Calculated properties

HSE06 at r2SCAN's lattice gives gallium-site iron next to beryllium in an interstitial position in α-gallium(III) nitride (Cs geometry, charge q = +1) an average Be–N bond length over 2 bonds to the defect Be of 1.648 Å.